Computed values

optB86b-vdW gives a (100) slab of InNiPdSb (thickness t ≈ 7 Å (ordered-cell indices)) a density of states within about 0.2 eV of the Fermi energy of 0.441 states/eV per atom. PET-OMAD-S (machine-learned potential) gives trigonal WMo2O9 (#164) a K0 of 221 GPa. DFT (PBEsol) gives the (100) theta-Al2O3 surface (t_film = 11.5 Å) a surface energy γ of 0.76 J/m^2. In experiments on Al2O3 (phase not stated), the mean surface energy is 0.905 J/m² (face). LAK gives orthorhombic NiCoGeSi (#25) a density of states within about 0.4 eV of the Fermi energy of 0.497 states/eV per atom. DFT (PBE) gives the (110) 3C-SiC surface (H-passivated thin film, t = 9.3 Å) a nucleus-to-nucleus film thickness excluding hydrogen atoms of 7.710 Å and a minimum pair distance r_min (H atoms omitted) of 1.874 Å. PET-MAD-S 1.6+D3(BJ) (machine-learned potential) gives P substituting for S in 1T-HfS2 (P-3m1) (under +1.6% of biaxial strain in the (0001) plane, 1 in 18) a substitution energy of 2.69 eV. PW91 gives hexagonal ordered Mg0.25Zn0.75 (#194) (remark: doubtful: it includes the strain energy of another functional's geometry) an enthalpy of mixing ΔH_mix with respect to pure P63/mmc magnesium and P63/mmc zinc of -71.86 meV atom⁻¹. SevenNet-l3i5 (machine-learned potential) predicts that a neutral sulfur monovacancy (next to 3 Mo) in hexagonal VMoS4 (#187) (pure-element reservoirs, 24-atom supercell) (remark: doubtful: it includes the strain energy of another functional's geometry) has an E_form of 2.36 eV. vdW-DF-cx predicts that a neutral selenium monovacancy in hexagonal WNbSe2Te2 (#187) (periodic cell with 24 atoms) (remark: doubtful: the average over energy may be far from the value at the Fermi level itself, and can even change the other way) has a density of states within about 0.4 eV of the Fermi energy of 0.642 states/eV per atom. DFT (PBEsol) gives orthorhombic Hf3C2N (#71) a V/N of 11.9 Å³/atom. WC gives monoclinic GaIn4As2Sb3 (#8) (remark: doubtful: so small a gap may close between the k-points) a calculated energy gap of 0.03 eV. r2SCAN+D3(BJ) gives the (11-20) rhombohedral CsBrF6 surface (#148) (t_film = 11.9 Å) a calculated energy gap of 4.11 eV. DFT (PBE) gives an iridium atom occupying a platinum lattice site in pyrite-type PtAs2 (1/8 substitution) (remark: doubtful) a substitution energy of 0.27 eV. DFT (PBE) gives monoclinic ordered Cd0.5Zn0.5Cl2 (#10) an electron effective mass of 0.37 m0. MEAM (force field) gives the (001) orthorhombic Al2Ni surface (#71) (t_film = 12.0 Å) a surface energy γ of 1.12 J/m^2. DFT (PBE) predicts that monoclinic Cu2Ni5Co (#6) has a total magnetic moment per atom of 0.53 Bohr magnetons per atom. MACE-MPA-0 (machine-learned potential) gives rhombohedral ordered CdS0.8Te0.2 (#160) a modulus of rigidity (Hill average) of 13.38 GPa, a Hill Young's modulus EH of 36.53 GPa, a c11 of 67.03 GPa, a c12 of 34.72 GPa, a c13 of 31.72 GPa and a c33 of 76.07 GPa. DFT (PBE) gives Sc2Sb2Se3Te3 (Pm) a formation energy per atom of -0.80 eV/atom. r2SCAN+D3(BJ) gives monoclinic MoSeTe (#6) a density of states within about 0.4 eV of the Fermi energy of 0.292 states/eV per atom. DFT (PBE) gives cubic ordered SnTe0.25Se0.75 (#221) a density of 5.991 g/cm³, an average nearest-neighbour interatomic distance of 3.075 Å, an a-axis length of 6.150 Å, an average distance from Te to its 6 nearest neighbors of 3.075 Å and an average distance from Se to its 6 nearest neighbors of 3.075 Å. DFT (r2SCAN) predicts that SrLaCuO4 (I4mm) has a density of states within about 0.2 eV of the Fermi energy of 0.236 states/eV per atom. DFT (PBE) gives Ge2N2O (Cmc21) a calculated largest spacing between adjacent energy levels near the Fermi level of 2.486 eV and a calculated energy separation between the highest filled and lowest empty states of 2.486 eV. hybrid DFT (HSE06) predicts that NbN (I41md) has a calculated energy gap of 0.84 eV. Measurements on NbN (δ, cubic, Fm-3m) find a band gap of 0 eV (a metal, no gap). HSE06@PBE predicts that the (11-20) trigonal Zn2CdMgS4 surface (#156) (t_film = 7.8 Å) has a calculated energy gap of 3.52 eV.